compound & symmetry & theory & ΔHf [eV per atom] & experiment \\
\hline
rock-salt AgCl & Fm-3m & r²SCAN & -0.6 & formation enthalpy -30.36 kcal/mol (NaCl type, 298 K) \\
RuTaAl₂ & I4/mmm & PET-OMAD-S (machine-learned potential) & -0.2 & - \\
TaMoC₂ & P-3m1 & SevenNet-0 (machine-learned potential) & -0.2 & - \\
Y₂TlAg & Fm-3m & PBEsol & -0.4 & - \\